Simulation summary

At the r²SCAN level, the (010) surface of WRh5 [Amm2] (5.4 Å film) shows a work function of 4.61 eV.